First-principles data

reaction MoH2(cyclo[CCHCHCHCH])(Cp)* → MoH2(Cp)* + cyclo[CCHCHCHCH]* on Mo(321) by rev-vdW-DF2 => length of the breaking Mo-C bond in the transition state 2.75 angstrom, imaginary frequency of the transition state (magnitude, rigid slab) 115 cm⁻¹, total net Bader charge of the adsorbed species in the TS geometry -2.47 e, change in forward activation energy on including zero-point energy -0.03 eV